Calculated properties

r2SCAN run on monoclinic Cu2W4O13 (Cc, no. 9) finished: magnetic moment per atom = 0.00 μ_B/atom
r2SCAN run on trigonal LaGeTaO6 (P312, no. 149) finished: compression modulus = 155 GPa
HSE06 run on sanbornite (BaSi2O5) finished: calculated electronic band gap = 6.60 eV
r2SCAN run on tetragonal Ta2Ni2Pt (I4/mmm, no. 139) finished: volume = 14.5 A^3/atom
r2SCAN run on Ir2PtGe7 (I4/mmm) finished: compression modulus = 143 GPa
HSE06 run on Ba3Sc2Te2O12 (P-4m2) finished: calculated minimum direct band gap = 4.55 eV
HSE06 run on melilite-type Ba2MgGe2O7, carriers: electrons finished: HSE06 minimum same-k energy spacing from the lowest conduction band to the next near the conduction band minimum (up to 5 eV) = 1.86 eV
r2SCAN+rVV10 run on cubic Cs8PdI6 (Pm-3m, no. 221) finished: ρ_calc = 4.37 g/cm3, formation energy with respect to competing phases = 45 meV/atom, cohesive energy = 2.69 eV per atom